DFT results

rhombohedral NiTi3Sb2(PO4)6 [R3, #146] was studied in r²SCAN+U, where its magnetisation equals 0.098 T.
Co2GeF8 [P-1] was studied in r²SCAN+U, where its mean Bader charge (Co) equals 1.58 e, its mean Bader charge (Ge) equals 2.83 e and its mean Bader charge (F) equals -0.75 e.
tetragonal RbS2 [I-42d, #122] was studied in r²SCAN+rVV10, where its distance to the next valence band equals 0.00 eV.
orthorhombic Y3Mg2Au4 [Amm2, #38] was studied in r²SCAN, where its plasma frequency equals 4.10 eV, its rms Fermi velocity equals 4.75 ×10⁵ m/s, its resistivity times mean free path equals 15.4 ×10⁻¹⁶ Ω m², its lowest plasma frequency equals 3.54 eV, its highest plasma frequency equals 4.70 eV and its resistivity times mean free path along best axis equals 10.2 ×10⁻¹⁶ Ω m².